Calculated properties

HSEsol gives YScTa2O8 (P2) (-0.8% biaxial strain in the (001) plane) a theoretical smallest direct gap of 5.790 eV.

GGA-PBE gives CoNiPtRu (Pmm2) a magnetic moment of 0.32 μB/atom.